DFT results

compound	space group	theory	hole deformation potential [eV]
K2HgSnSe4	I-42m	strained cells' levels (r²SCAN, without spin-orbit coupling)	0.7
chalcopyrite AgGaSe₂	-	strained cells' levels (r²SCAN, without spin-orbit coupling)	2.7
S2 Sb2 Se1	#166	strained cells' levels (r²SCAN, without spin-orbit coupling)	6.1
Cd1 P2	#98	strained cells' levels (r²SCAN, without spin-orbit coupling)	0.6